Computed values

BaSrHfNbO6 in F-43m by WC → density of states within about 0.2 eV of the Fermi level 0.216 states/eV per atom
Ba₂O₆PbZr in P4/mmm, #123 by LDA → volume 14.6 Å³ per atom